| compound | space group | case | functional | remark | result | lab value |
|---|---|---|---|---|---|---|
| F6GeNaTl | F-43m | - | GGA-PBEsol | - | unit-cell parameter a 8.278 Å; theoretical density 4.848 g/cm^3; mean nearest-neighbour distance 2.000 Å | - |
| Ge2SSe | Pm | - | rVV10 | - | atomic volume 24 Å³/atom | - |
| CaCuNiP2 | I-4m2 | at the lattice parameters of CaAgNiP2 | r²SCAN | - | electronic density of states near the Fermi level (within about 0.2 eV) 0.292 states/eV per atom | - |
| CsCl-type LuHg | Pm-3m | - | GGA-PBEsol | without LO-TO splitting | highest Γ-point phonon frequency 87 1/cm | - |
| Na3As-type rubidium arsenide | - | under biaxial strain of +2% in the (0001) plane, other dimensions fixed | PBE+D4 | doubtful | electronic density of states near the Fermi level (within about 0.2 eV) 0.099 states/eV per atom | - |
| BaSnS2 | P21/c | +2% uniaxial strain along [010], other dimensions held | HSE06@PBE | - | calculated bandgap energy 2.2 eV | unstrained BaSnS2 (monoclinic, P21/c): band gap = 2.4 eV |
| C3Nb2Ta | P-3m1 | - | PET-MAD-S 1.6 (machine-learned potential) | - | atomic volume 11 Å³/atom | - |
| CuLiS2 | Pnnm | (010) plane strained biaxially by -4.5% | HSE06 | - | calculated direct band gap 1.749 eV | - |